formula, symmetry, case, method, result
AgMg2InS4, #121, -, HSE06 hybrid DFT, calculated minimum vertical gap between the valence and conduction bands 2.84 eV; density 3.50 g cm⁻³; ΔE vs. competing phases 9 meV/atom
monoclinic Li2SnO3, #15, (13-3) face, r2SCAN meta-GGA, surface energy γ 0.95 J/m^2
HgFe2O4, Fd-3m, -, Boltzmann equation in r2SCAN+U, "relative contribution of phonon coherences to the lattice thermal conductivity at 300 K (BTE, r2SCAN+U) 13.27 %; mean fractional linewidth ⟨Γ/ω⟩ at T = 300 K from the r2SCAN+U phonon Boltzmann equation 3.46 %"
InSe2, #12, -, r2SCAN meta-GGA, optical dielectric constant 9.25
Sr4SnN4, #15, -, r2SCAN meta-GGA, mean atomic volume 19.6 Å³ per atom
LiMgVO4, #63, -, DFT-LDA, ΔEf -2.80 eV atom⁻¹
Tl2Mn2O7, #227, (110) face, r2SCAN meta-GGA, surface energy γ 1.16 J/m^2
TbScAgGa3, P3m1, -, r2SCAN meta-GGA, incompressibility 85 GPa